Calculated properties

| compound | symmetry | functional | result | lab value |
|---|---|---|---|---|
| 211 MAX phase Zr₂AlC | - | SCAN | V/N 17 A^3/atom | - |
| monoclinic YSc₂In₂N₅ | Cm, #8 | PBEsol | wavenumber of the lowest-lying optical phonon at the Brillouin zone centre (negative if imaginary) 117.4 1/cm; average high-frequency dielectric constant 9.595; zero-frequency electronic refractive index (directional average) 3.098 | - |
| GaAl4Sb5 | R3m | HSE06 | calculated E_gap 1.4 eV | Al0.8Ga0.2Sb (alloy, F-43m): band gap 1.49 eV (300 K, cast ingot, p-type 8.6e17 to 2.8e18 cm-3, optical) |
| LaAuZnGa2 | I-4m2 | optB88-vdW | electronic DOS in a window of about ±0.2 eV centered on the Fermi energy 0.385 states/eV per atom | - |